DFT results

fluorine incorporated in place of oxygen in an amorphous InGaZnO4 network quenched at 3 kelvin per picosecond, first coordination shell of the O site before defect formation: Zn 1.96 Å, Ga 2.02 Å, In 2.19 Å, In 2.26 Å
functional: HISS
remark: a learned potential made the glass; not checked against measurements; one site in one model
Fermi level, counted upwards from the conduction band minimum, at which the ion takes two electrons and parts into a neutral O vacancy and a distant ion (charge +1): 0.44 eV